Computed values

formula; space group; system; theory; remark; result
GaP; -; H-H pair (H_i–H_i), lowest-energy structure taken separately for each charge; HSE; not checked against measurements; "minimum principal component of the elastic dipole tensor for q = 0 (positive = expansive) 2.6 eV; intermediate eigenvalue of the elastic dipole tensor in charge state 0 (positive for lattice expansion) 3.4 eV; largest principal value of the elastic dipole tensor in charge state 0 (positive for lattice expansion) 3.4 eV"
a-InGaZnO (In:Ga:Zn = 5:1:6); -; "O atom (bonded to 2 In, 1 Ga and 1 Zn; 3.32 Å from the defect) at an O vacancy (charge +2; the missing O was bonded to 4 In; nearest metals In at 1.8 Å, In at 2.2 Å, In at 2.2 Å, In at 2.8 Å and In at 3.6 Å)"; HSE06 on r2SCAN geometries; "such values missed their lab check; a learned potential made the glass; includes a lasting rearrangement of the glass"; electric quadrupole coupling constant C_Q of the O-17 nucleus -3.50 MHz
low-density amorphous InGaZnO4 (5.53 g/cm³); -; "In atom (with a share of the trapped electrons; neighbours O at 2.15, 2.15, 2.27 and 2.45 Å; nearest metal In at 2.97 Å; 3.25 Å from the defect) at interstitial H (charge -1; as a hydroxyl; nearest metals Ga at 2.4 Å, In at 2.6 Å, In at 2.7 Å, Ga at 2.7 Å and Ga at 2.9 Å)"; r2SCAN ΔSCF; "not checked against measurements; a learned potential made the glass; metals trap two of the electrons, and in HSE06 such forms are almost never as stable as charge +1; without the cell's charged background, about 0.2 eV higher per unit of positive charge"; ΔBE(In 3d) relative to the In mean in the defect-free film -0.58 eV
amorphous SiO2 of low density; -; one HCl molecule, at one cell's bottleneck, in a ring of 8 Si and 8 O atoms, centred 2.35 Å from the nearest atom of the undisturbed glass, closest contact H to O 1.83 Å; r2SCAN+rVV10; "the glass is a bond-switching model; the top is approximate, as no saddle converged"; "hop length 4.8 Å; greatest start-to-end displacement of an atom of the glass matrix in the activated hop 0.8 Å; ETS − E(shallower site) for that single hop at coarser settings 0.61 eV; hopping barrier for that one jump from its deeper minimum, using coarser settings 1.03 eV"
bare Mo(110); -; "reaction Hf(NMe2)4 → C8H23HfN4* + H* (by C-H scission; Hf(NMe2)4 = tetrakis(dimethylamido)hafnium) at a full inhibitor layer of aniline (bound by aniline → C6H6N* + ½ H2; 2.6 per nm²), 1.54 nm² cell, gas at 10 Pa"; transition-state theory on rev-vdW-DF2//r2SCAN+rVV10; "not checked against measurements; with estimated vibrations"; common logarithm of the forward reaction rate coefficient (per second, from the adsorbed state) at 250 °C -5.1
O⁻ formation from gaseous ReO3 by electron-induced ion-pair dissociation, leaving ReO2⁺; -; -; PBE0-D3(BJ)//ωB97X-D3(BJ); "not checked against measurements; a ground state's spin is unsure"; Eth (thermochemical, 0 K) 14.32 eV
gas-phase electron-impact dissociative ionization P(SiH3)2 + e⁻ → P(SiH3)⁺ (rearranged) + SiH3 + 2e⁻; -; -; CCSD(T)//ωB97X-D3(BJ); not checked against measurements; Eth (thermochemical, 0 K) 10.94 eV
Sn-doped tetragonal ZrO2 (P42/nmc) with 6.25% of the cation sites substituted; -; fully relaxed, single Zr30Sn2O64 SQS; GGA-PBEsol; the same calculation in r2SCAN+rVV10 missed its lab check; "one third of the trace of the static dielectric tensor at fixed strain 59.3; lowest eigenvalue of the clamped static dielectric tensor 26.4; middle principal static relative permittivity at fixed strain 69.3; largest principal static relative permittivity ε^S 82.2"
perovskite-type SrTiO3 in which carbon replaces 1 of the titanium atoms in 4 formula units; -; stress-free, space group P1, pseudocubic axes a ≤ b ≤ c, single domain at 0 K and fixed strain; LDA; "the same calculation in r2SCAN+rVV10 missed its lab check; the cell is polar, so this may be a frozen ferroelectric's response; omits the quantum motion that keeps real SrTiO3 non-polar"; "static relative permittivity εr (lowest principal value) 29.4; intermediate principal component of the diagonalized static dielectric tensor 46.9; largest eigenvalue of the static dielectric tensor 58.6"
gaseous SiPhF3; -; name: trifluoro(phenyl)silane; ωB97X-D3(BJ); -; "center–ligand internuclear distance R(Si–C) 1.830 Å; center–ligand internuclear distance R(Si–F) 1.584 Å; smallest C–Si–F bond angle 111 deg; max. bond angle C-Si-F 113 deg; θ_min(F–Si–F) 106 deg; maximum F-Si-F angle 108 deg"
electron-induced dipolar dissociation of gaseous (AlI3)2 to AlI3⁺ + AlI3⁻; -; -; PBE0-D3(BJ)//ωB97X-D3(BJ); not checked against measurements; Eth (thermochemical, 0 K) 8.61 eV
Ru; P6_3/mmc; (6-1-50) face, non-reconstructed, misoriented from (10-10), terraces capped by a narrowly spaced plane pair, second most energetically favorable edge termination at the PBEsol level, its lowest-coordination site being Ru with 5 nearest neighbors; GGA-PBEsol; not checked against measurements; specific surface energy 3.6 J/m²
gas-phase reaction Hf(CH3O)3Cp + cyclo[NHSiH2NHSiH2] → Hf(NHSiH2NHSiH2(cyclo[CHCHCHCHCH]))(CH3O)3; -; "second reactant: a molecular model of a silazane ring of two Si; surface modeled: silicon nitride"; transition-state theory with Eckart tunneling on r2SCAN-D4//ωB97X-D3(BJ); "not checked against measurements; another of the model's groups binds in the highest saddle, which may lie too low; a structure keeps a stray imaginary mode"; "log₁₀ of the rate coefficient in cm³ molecule⁻¹ s⁻¹ at 100 °C in the high-pressure limit -24.0; log₁₀ of the rate coefficient in cm³ molecule⁻¹ s⁻¹ at 200 °C in the high-pressure limit -22.4; log₁₀ of the rate coefficient in cm³ molecule⁻¹ s⁻¹ at 300 °C in the high-pressure limit -21.3; log₁₀ of the rate coefficient in cm³ molecule⁻¹ s⁻¹ at 400 °C in the high-pressure limit -20.5"
t-phase (P42/nmc) HfO2 with an uncompensated O-vacancy concentration of 1.56% of O sites; -; σ = 0, Hf32O63 supercell; r2SCAN+rVV10; this method missed its lab check; energy relative to the polar o-phase (Pca2_1) 77.7 meV per formula unit
gas-phase oxidative addition Rh(MeCp) + H2O → RhH(MeCp)(OH); -; -; transition-state theory with Eckart tunneling on PBE0-D3(BJ)//ωB97X-D3(BJ); "the same calculation in ωB97M-V missed its lab check on rates; needs a change of spin, so may be far slower; may be far slower at low pressure"; "base-10 logarithm of the bimolecular rate constant in cm³ molecule⁻¹ s⁻¹ for the singlet path at 100 °C in the high-pressure limit -16.9; base-10 logarithm of the bimolecular rate constant in cm³ molecule⁻¹ s⁻¹ for the singlet path at 200 °C in the high-pressure limit -16.3; base-10 logarithm of the bimolecular rate constant in cm³ molecule⁻¹ s⁻¹ for the singlet path at 300 °C in the high-pressure limit -15.8; base-10 logarithm of the bimolecular rate constant in cm³ molecule⁻¹ s⁻¹ for the singlet path at 400 °C in the high-pressure limit -15.5"
HfO2/SiO2 on Si(001) (model 2); -; "O atom (bonded to 2 Si at 1.63 to 1.67 Å with an angle of 130°; 3.3 Å from the defect's centre; 1.1 Å into the amorphous SiO2 from the Si/SiO2 interface at the channel's lower face) at a Si dangling bond (backed by three Si) (charge 0; spin moment 1 μB; 0.6 Å into the Si from the Si/SiO2 interface at the channel's lower face) in a stack"; HSE06 ΔSCF; "atoms' shifts narrowly missed their lab check; one small model of the interface; the mean of any spin-split line"; XPS binding-energy shift of O 1s from the same atom's defect-free value -0.01 eV
monoclinic HfO2; P21/c; F on O's site next to In on Hf's site, charge 0, on the O site with 3 Hf at 2.04 to 2.14 Å, atom: In with 6 O at 2.10 to 2.33 Å and 1 F at 2.37 Å, part of the defect; r2SCAN ΔSCF; such values missed their lab check, which had only other elements; "In 3d core-level binding energy shift relative to substitutional In on the Hf site in charge state -1 0.45 eV; initial-state component of the In 3d XPS chemical shift, referenced to indium substituting for hafnium in the -1 charge state 0.43 eV; final-state relaxation contribution to the In 3d BE shift (reference: In on the Hf sublattice at charge -1) 0.02 eV"
an isolated pair of neutral Cd and La atoms; -; lowest electronic state found, classical scattering by the repulsive part of the potential, by centre-of-mass energy; scalar-relativistic LDA; not checked against measurements; "momentum-transfer cross section at 100 eV 5.52 Å²; momentum-transfer cross section at 300 eV 3.54 Å²; momentum-transfer cross section at 1000 eV 2.04 Å²; momentum-transfer cross section at 3000 eV 1.11 Å²"
vaporization of solid CdCl2 to CdCl2(g); -; layered structure, space group R-3m, 1 formula unit per primitive cell; rev-vdW-DF2; this method missed its lab check on differences between like compounds; Δ_subE_ZPE -2.2 kJ/mol
pristine Cu(111); -; inhibitor layer of butyltrihydroxysilane (bound by Si(nBu)(OH)3 → SiC4H11O3* + ½ H2), 1.48 nm² supercell; r2SCAN+rVV10; this method missed its lab check on layers' densities and losses; saturation packing density, limited by available sites or by a loss of over 0.5 eV in energy gain relative to the first molecule 5.4 molecules per nm²
polar orthorhombic (Pca21) HfO2 with Al on 12.5% of the cation sites, Ti on 6.25% of the cation sites and compensating vacancies on 3.12% of the O sites; -; stress-free, one quasi-random Hf26Al4Ti2O62 cell; GGA-PBEsol; the polar phase is strongly distorted; "one third of the trace of the static dielectric tensor at fixed strain 27.9; static dielectric constant for E ∥ a (long axis), clamped cell 20.4; low-frequency dielectric constant along [010], clamped cell 27.5; κ along the polar axis c (static, fixed strain) 35.7"
one V atom on free-standing nanoporous graphene with a pore made by removing one carbon hexagon, its 6 rim atoms replaced by O; -; -; rev-vdW-DF2 on r2SCAN+rVV10 geometries; the same calculation in r2SCAN+rVV10 missed its lab check; "binding energy at the global-minimum site with respect to the free atom, positive if bound 3.33 eV; most favorable site energy, adatom on the perfect sheet as reference -2.06 eV"
fluorinated (110) face of rutile-phase SnO2 carrying 4.7 terminal and 4.7 bridging fluorine atoms per square nanometer, after exchange of 3.1 oxygen atoms per square nanometer for 2 F apiece; -; 1.29 nm² surface cell; r2SCAN+rVV10; "a rebuilt layer, which a real surface needn't reach; sensitive to the slab's thickness"; "mean Bader charge of lifted surface Sn bonded to 4 F from the added atoms, before modification 2.68 e; average Bader atomic charge after the modification, for lifted surface Sn bonded to 4 of the added F 2.80 e"
molybdenum impurity at the Σ5 (310)[001] symmetric tilt boundary in fcc iridium; -; occupying Ir lattice sites, 4.28 solutes per nm²; PBEsol + Landauer transport; "the same calculation in r2SCAN missed its lab check on pure metals' clean boundaries; may not be converged"; "RA_doped − RA_clean 0.165 fΩ m²; ASR (area-specific resistance) 0.949 fΩ m²; ⟨R⟩, average electron reflection probability 66.1 %; areal Landauer conductance 0.6969 ×10¹⁵ S/m²"
bixbyite In2O3; Ia-3; S on O's site, charge +1, spin 1/2, about C1 symmetry, nucleus: In with 6 O at 2.16 to 2.23 Å, 3.5 Å from the atom with the most spin; HSE; this charge is never the stable one; "e²Qq/h of ¹¹⁵In 166 MHz; ηQ 0.24; Voronoi atomic spin population ρ -0.004 electrons; s-orbital spin population in the atom's PAW sphere -0.002 electrons; site-projected net spin of p character (PAW sphere) -0.003 electrons"
AlN; P63mc; recoiling Al atom, wurtzite structure, bonded to 4 N, 192-atom cell at 0 K, kicked along [-0.51 0.89 -0.38 -1], 42° from pointing at a bonded neighbour, on a line that passes 0.5 Å from the N atom 4.3 Å ahead, one trajectory after a recoil of 51.4 eV; r2SCAN molecular dynamics; -; "final number of aluminum vacancies (V_Al) 1; final number of nitrogen vacancies (V_N) 0.00; total number of atoms left in interstitial, off-lattice or antisite positions 1; number of atoms relocated to another lattice site of their own species 1; final displacement of the primary knock-on atom 4.4 Å"
Ag; Fm-3m; Bi substituting for Ag at the unstable stacking fault for 1/6[11-2] slip on (111); r²SCAN; -; "net atomic charge of Bi from Bader analysis, site nearest the fault plane 0.17 e; d_min(Bi–X) at the site nearest the fault plane, X = any neighboring atom 2.936 Å; Bader charge of Bi far from the fault 0.18 e; dNN(Bi) far from the fault 2.979 Å; relaxation volume at a bulk-like site far from the fault plane 12.7 Å3"
beta-Si3N4; -; vanadium-on-Si substitution, total magnetic moment 2 μB for q = -1 and 3 μB for q = -2; DD-r2SCAN; such barriers missed their lab check, and real ones can be far lower; "Eb,n (classical, CC diagram, q = -1 before capture) 0.14 eV; electron capture barrier from Marcus theory (initial charge state -1) 0.11 eV"
bare Ge(001)-2×1 surface; -; "reaction BH3(g) → BH2* + H* (dissociative adsorption; BH2 goes to the Ge atom and H to the Ga atom) at the two atoms of one dimer (bare Ge and bare Ga), 2.56 nm² surface cell"; transition-state theory on HSE06-D3(BJ)//r2SCAN+rVV10; r2SCAN+rVV10 missed its lab check on barriers; "log10(k/s⁻¹) from the adsorbed state at 300 °C 7.1; log10(k/s⁻¹) from the adsorbed state at 400 °C 8.0; log10(k/s⁻¹) from the adsorbed state at 500 °C 8.7"
surface-bound Al(N(CH3)2)2F on RuAl(100) with aluminum termination; -; -; RPBE//rev-vdW-DF2; the same calculation in rev-vdW-DF2 missed its lab check; "binding energy to the surface (negative if bound) -1.93 eV; ΔEf (vs. Al(s), CH4(g), NH3(g), HF(g), H2(g)) 1.05 eV"
diamond cubic Si; Fd-3m; interstitial Mo, charge +1, spin 1/2, about C3v symmetry, nucleus: Si with 4 Si at 2.35 to 2.36 Å, 4.52 Å from the atom with the most spin, mean of 3 alike; r2SCAN on HSE06 geometries; "sensitive to the k-mesh; the isotropic part lacks core polarization"; "Si-29 contact hyperfine constant -5.18 MHz; axial component b of the ²⁹Si hyperfine tensor (A∥ = a + 2b) -0.38 MHz"
Cu native-oxide surrogate, Cu2O(100) with 5.6 bridging OH per square nanometer; -; reaction O-H* + HfCp2Me2 → O-Hf(C5H5)2Me* + CH4 (HfCp2Me2 = bis(cyclopentadienyl)dimethylhafnium), supercell area 1.43 nm², p_gas = 10 Pa; transition-state theory on optB88-vdW//r2SCAN+rVV10; r2SCAN+rVV10 missed its lab check on sticking probabilities; "Arrhenius Ea of the reaction from the adsorbed state at 250 °C 0.41 eV; common logarithm of the forward reaction rate coefficient (per second, from the adsorbed state) at 250 °C 7.1; log10 of the back-reaction rate constant in s⁻¹ at 250 °C -9.8; log10 of the reactive sticking probability at 250 °C -1.8"